First-principles data

formula	space group	theory	remark	energy of mixing from ScGeSbTe4 and InGeSbTe4 in the R3m structure [meV/atom]
rhombohedral ScInGe2Sb2Te8	R3m	r2SCAN+rVV10	doubtful: it includes the strain energy of another functional's geometry	0.538